| Compound | Symmetry | Case | Method | Surface formation energy [J/m2] |
|---|---|---|---|---|
| hexagonal Hf<sub>7</sub>N | P6<sub>3</sub>/mmc | (10-17) surface plane | r2SCAN meta-GGA | 1.98 |
| hexagonal SmMgCu | P-62m | (0001) surface plane | r2SCAN meta-GGA | 1.08 |
| cubic ZrTaOs<sub>2</sub> | Fm-3m | (331) surface plane | r²SCAN+rVV10 | 2.60 |
| hexagonal La<sub>3</sub>Mg<sub>3</sub>Ni<sub>2</sub>Ga | P-62m | (11-20) surface plane, no spin | DFT (PBEsol) | 1.01 |